Calculated properties

[DFT (PBE)] SnZrN2Cl2, two-dimensional crystal: electron affinity χ = 6.02 eV
[PBEsol+D3(BJ)] ordered ZnSe0.5Te0.5(11-20) slab [P3m1, #156], 8.4 Å thick: electron affinity χ = 3.66 eV
[DFT (PBEsol)] NbTaO5(010) slab [P21/m, #11], 7.7 Å thick: electron affinity χ = 4.12 eV
[DFT (PBE)] PdTeSe [P3m1], (11-20) surface, 3.9 Å film: electron affinity χ = 4.07 eV
[DFT (r2SCAN)] ordered Ge0.75Si0.25(11-20) slab [R3m, #160], slab thickness 6.0 Å, H-passivated: electron affinity χ = 3.03 eV
[DFT (PBEsol)] SnGeSb4Te8 [Cm, #8], two-dimensional crystal, 1L nanosheet (remark: doubtful): electron affinity χ = 4.26 eV
[DFT (PBE)] AlInCdO4(11-20) slab [R3m, #160], 5.0 Å thick: electron affinity χ = 4.47 eV
[DFT (PBE)] KAlMo2O8 [P-3m1], (10-10) surface, 9.7 Å film (remark: doubtful: the cell isn't fully relaxed): electron affinity χ = 5.76 eV
[DFT (PBEsol)] SnSi4C3Ge2(11-20) slab [R3m, #160], 3.5 Å thick: electron affinity χ = 4.11 eV
[PBE+D3(BJ)] BiSbS3 [Cm, #8], two-dimensional crystal, number of layers: 3 (remark: doubtful): electron affinity χ = 5.48 eV
[DFT (PBE)] In3ScBi2Sb2Te12, two-dimensional crystal (remark: doubtful): electron affinity χ = 5.03 eV
[DFT-LDA] Sn3Ge [P3m1], (11-20) surface, 6.8 Å film, hydrogen-capped: electron affinity χ = 3.96 eV